Simulation summary

According to r2SCAN+rVV10, SrPdSb (space group #62) has a crystal density of 7.12 g/cm^3, a ΔE vs. competing phases of 11 meV atom⁻¹, a crystal binding energy relative to isolated atoms of 4.03 eV atom⁻¹ and an electronic density of states at the Fermi level N(EF) of 0.51 per eV per atom.
According to r2SCAN, La2Pt2O7 (space group Fd-3m) has a crystal density of 8.85 g/cm^3, a ΔE vs. competing phases of 1 meV atom⁻¹ and a crystal binding energy relative to isolated atoms of 5.68 eV atom⁻¹.
At the r2SCAN level, TiPtAl (space group #194) shows a crystal density of 9.76 g/cm^3, a ΔE vs. competing phases of 9 meV atom⁻¹, a crystal binding energy relative to isolated atoms of 5.64 eV atom⁻¹ and an electronic density of states at the Fermi level N(EF) of 0.48 per eV per atom.
As measured, LaN (Fm-3m) has a density of 6.73 g/cm³ and a cohesive energy of 1205 kJ/mol, or 6.244 eV per atom (heats of formation). According to r2SCAN+rVV10, wurtzite lanthanum nitride (space group #186) has a crystal density of 5.87 g/cm^3, a ΔE vs. competing phases of 56 meV atom⁻¹ and a crystal binding energy relative to isolated atoms of 6.05 eV atom⁻¹.